Simulation summary

Ge(100)-(2×1), with one OH and one H on each dimer, and every OH on the same side of the row, reaction O-H* + AlCl3 → O-AlCl2* + HCl (first ligand exchange), 1.28 nm² cell by RPBE//r2SCAN+rVV10 (remark: r2SCAN+rVV10 missed its lab check on barriers) → activation barrier (from the adsorbed state) 1.03 eV, transition-state energy (relative to the separated reactants) -0.07 eV, reverse barrier (from an intermediate) 0.13 eV, overall barrier (largest rise from any state to a later one, desorption included) 1.03 eV
β-Si3N4(0001) with 6.0 × 10¹⁴ F/cm² and 6.0 × 10¹⁴ NH/cm², etch step (*N)2(*NH)SiF + HF(g) → (*N)2SiF2···*NH2 (HF adding across the Si-N back bond (to *NH)), simulation box with 1.50 nm² in-plane area by HSE06-D3(BJ)//r2SCAN+rVV10 (remark: r2SCAN+rVV10 missed its lab check on barriers) → activation barrier (from the adsorbed state) 1.25 eV, transition-state energy (relative to the separated reactants) 1.06 eV, reverse barrier 0.74 eV
clean Si(001)-2×1, reaction AsH2C(CH3)3(g) → AsHC(CH3)3* + H* (dissociative adsorption) at the two atoms of one dimer (bare Si and bare Si), 2.36 nm² cell by r2SCAN+rVV10 (remark: this method missed its lab check on barriers) → activation barrier (from the adsorbed state) 0.55 eV, transition-state energy (relative to the separated reactants) -0.95 eV, reverse barrier 1.69 eV
otherwise H-terminated Si(001)-(2×1), reaction SiHCl3(g) → SiHCl2* + Cl* (dissociative adsorption; SiHCl2 goes to the Ge atom and Cl to the Si atom) at the two atoms of one dimer (bare Si and bare Ge), slab model with a 2.36 nm² lateral cell by ωB97M-V//r2SCAN+rVV10 (remark: r2SCAN+rVV10 missed its lab check on barriers) → activation barrier (from the adsorbed state) 0.28 eV, transition-state energy (relative to the separated reactants) -0.25 eV, reverse barrier 2.11 eV, overall barrier (largest rise from any state to a later one) 0.28 eV
methylated amorphous SiO2 (a model of SiOCH), with 2.8 Si-CH3 and 1.4 OH per nm², reaction O-H* + AlHMe2 → O-AlMe2* + H2 (AlHMe2 = hydridodimethylaluminium), 1.45 nm² cell by r2SCAN+rVV10 (remark: this method missed its lab check on barriers; one patch of a glass that a learned potential made; the slab may have a lower form) → activation barrier (from the adsorbed state) 0.38 eV, transition-state energy (relative to the separated reactants) -0.75 eV
hydroxylated α-Al2O3(0001), with 15.3 bridging OH per nm², reaction O-AlMe(OiPr)* → O-AlMe(OH)* + MeCH=CH2 (alkene elimination; following O-H* + AlMe2(OiPr) → O-AlMe(OiPr)* + CH4; the grafted Al is bonded to one O and one OH of the surface), 1.37 nm² cell by RPBE//r2SCAN+rVV10 (remark: not checked against measurements) → activation barrier 2.18 eV, reverse barrier (from the adsorbed products) 1.78 eV
bare Mo(110) surface, reaction SiMe(NMe2)3 → C7H20N3Si* + H* (by C-H scission; SiMe(NMe2)3 = tris(dimethylamino)(methyl)silane), 1.12 nm² of surface per supercell by rev-vdW-DF2//r2SCAN+rVV10 (remark: r2SCAN+rVV10 missed its lab check on barriers) → activation barrier (from the adsorbed state) 0.39 eV, transition-state energy (relative to the separated reactants) -1.06 eV
a-MoO3 with 4.1 OH/nm² (Mo native oxide model), reaction C6H6N* + H2O → aniline + OH* at a full inhibitor layer of aniline (bound by aniline + OH* → C6H6N* + H2O; 2.7 per nm²), 1.46 nm² of surface per supercell by rev-vdW-DF2//r2SCAN+rVV10 (remark: r2SCAN+rVV10 missed its lab check on layers' densities and losses; from a constrained structure, not a true saddle; one patch of a glass that a learned potential made) → activation barrier (from the adsorbed state) 0.60 eV, transition-state energy (relative to the separated reactants) 0.16 eV
amorphous-phase CaMgSi2O6, reaction Mg-O + H2O → Mg-OH + H-O of one molecule with one Mg-O bond, at one 1.91 Å bond picked as typical, with the attacked Mg bonded to 4 O, and the leaving O to 1 Si, 1 Mg and 1 Ca at angles of 98° and 142° to the bond by rev-vdW-DF2 on r2SCAN+rVV10 geometries (remark: barely checked against measurements; a learned potential made the glass; other bonds change too; probably about 0.2 eV too low, to judge by coupled cluster on molecules; the search is unsure in glasses with a metal; includes the molecule's move from another atom, where it may react more easily; the attacked bond doesn't fully break) → activation barrier (from the molecule's lowest state beside the bond) 1.10 eV
amorphous HfO2 surface with an OH density of 6.7 nm⁻², reaction OH* + BuCCH → C6H9* + H2O (BuCCH = 1-hexyne), 1.19 nm² of surface per supercell by optB88-vdW//r2SCAN+rVV10 (remark: r2SCAN+rVV10 missed its lab check on barriers; one patch of a glass that a learned potential made) → activation barrier (from the adsorbed state) 1.11 eV, transition-state energy (relative to the separated reactants) 0.03 eV
W(110) with 3.5 F per nm² on its terrace, etch step *WOF3 + *F → WOF4(g) (the W is an adatom, and takes F from the terrace), 1.13 nm² cell by rev-vdW-DF2//r2SCAN+rVV10 (remark: not checked against measurements; a higher saddle may lie on the way) → activation barrier 0.97 eV, reverse barrier (from an intermediate) 0.21 eV, overall barrier (largest rise from any state to a later one, desorption included) 3.72 eV
Ru(0001), with a quarter layer of O in hcp hollows (2×2), reaction Ru(EtCp)2 → C14H17Ru* + H* (by C-H scission, on the surface's metal atoms; Ru(EtCp)2 = bis(ethylcyclopentadienyl)ruthenium), 1.01 nm² cell by rev-vdW-DF2//r2SCAN+rVV10 (remark: r2SCAN+rVV10 missed its lab check on barriers; crowded by its periodic images) → activation barrier (from the adsorbed state) 0.38 eV
Cu2O(100) with bridging OH at an areal density of 5.6/nm², standing in for copper's native oxide, reaction O-[C4H12NSi]* + MoCl5 → O-MoCl4* + [C4H12NSi]Cl at a full inhibitor layer of bis(dimethylamino)dimethylsilane (bound by SiMe2(NMe2)2 + H* → SiC4H12N* + C2H7N; 1.4 per nm²), 1.43 nm² of surface per supercell by HSE06-D3(BJ)//r2SCAN+rVV10 (remark: not checked against measurements; its electronic state is in doubt) → activation barrier (from the adsorbed state) 2.31 eV, reaction energy (from the separated reactants to the adsorbed products) -1.26 eV, reaction energy (from the separated reactants to the separated products) -1.47 eV
amorphous-phase La2Si2O7, reaction Si-O + H2O → Si-OH + H-O of one molecule with one Si-O bond, typical-bond average, N = 3 by PBE0-D3(BJ) on r2SCAN+rVV10 geometries (remark: barely checked against measurements; a learned potential made the glass; probably about 0.2 eV too low, to judge by coupled cluster on molecules; the search is unsure in glasses with a metal; at some sites the attacked bond doesn't fully break; a higher saddle may lie on the way; at some sites a higher saddle may lie on the way; at some sites it includes the molecule's move from another atom, where it may react more easily) → activation barrier (from the molecule's lowest state beside the bond) 1.42 eV
Rh(111) with 1.0 Br/nm² on the terrace, etch step *RhBr2 + *Br → RhBr3(g) (the Rh is an adatom, and takes Br from the terrace), periodic surface cell, 0.99 nm² in area by r2SCAN+rVV10 (remark: not checked against measurements; a higher saddle may lie on the way; r2SCAN+rVV10's magnetism here may be an artefact) → activation barrier 0.38 eV
clean Ge0.875Sn0.125(001)-2×1, strained to the lattice of Ge (−1.9%), reaction BH3(g) → BH2* + H* (dissociative adsorption) at the two atoms of one dimer (bare Ge and bare Ge), 2.56 nm² cell by HSE06-D3(BJ)//r2SCAN+rVV10 (remark: r2SCAN+rVV10 missed its lab check on barriers; one random arrangement of the alloy) → activation barrier (from the adsorbed state) 0.14 eV, transition-state energy (relative to the separated reactants) -1.28 eV